{"compound": "ordered WS1.25Te0.75", "space_group": "Cm", "system": "(100) plane strained biaxially by -3.6%, remaining dimensions unchanged", "method": "PBE+D3(BJ)", "strain energy per atom [meV/atom]": 41.20, "direction-averaged in-plane stress σip (positive for tension) [GPa]": -9.869}